First-principles data

Compound, Symmetry, System, Theory, Remark, E_f [eV]
ordered AlP0.75As0.25, Amm2, "neutral P vacancy (V_P) (site 3 of 4), 32-atom cell, from the pure elements", PBEsol+D3, doubtful: it includes the strain energy of another functional's geometry, 4.18
ordered Mg1.5Zn0.5SnO4, Imm2, "neutral Mg vacancy (V_Mg) (6-fold site), 28-atom cell, from the pure elements", HSE06 hybrid DFT, doubtful: it includes the strain energy of another functional's geometry, 9.16
Pt1 Si1 Y1, Pnma, "neutral Pt-on-Si antisite defect (Pt_Si), 24-atom cell, from the pure elements", HSE06 hybrid DFT, doubtful: it includes the strain energy of another functional's geometry, 0.41
TaW2MoSe8, Cm, "neutral W vacancy (site 1 of 2), 24-atom cell, from the pure elements", rVV10, -, 3.87
MgLa2Pt3Zn4, P-4m2, "neutral La-on-Zn antisite (site 2 of 3), 30-atom cell, from the pure elements", r2SCAN+SOC, doubtful: it includes the strain energy of another functional's geometry, 0.61
ordered In0.125Ga0.625Al0.25N, P3m1, "neutral N vacancy (V_N) (site 3 of 8), 48-atom cell, from the pure elements", r2SCAN meta-GGA, -, 4.27
Ag3 Al4 Au1 Sr2, P-4m2, "neutral He interstitial defect (He_i), 30-atom cell, from the pure elements", PET-MAD-S 1.6 (machine-learned potential), -, 1.45
Mo7 N8 Ta1, Cm, "neutral Mo vacancy (V_Mo) (site 4 of 5), 32-atom cell, from the pure elements", HSE06 hybrid DFT, doubtful: it includes the strain energy of another functional's geometry, 1.71
Zn3 Zr1, P63/mmc, "neutral Zr vacancy (V_Zr), 24-atom cell, Zn-rich", DFT (PBEsol), -, 1.04
Al1 As4 Ga6 Sb3, Cm, "neutral Al-on-Sb antisite defect (Al_Sb) (site 2 of 3), 42-atom cell, from the pure elements", DFT (PBEsol), doubtful, 1.28
Ga3N2As, P63mc, "neutral Ga vacancy (next to 4 N), 48-atom cell, from the pure elements", DFT (PBEsol), doubtful, 1.55
Mg3Pd4Sb, R-3m, "neutral Sb vacancy, 32-atom cell, from the pure elements", r2SCAN meta-GGA, -, 2.28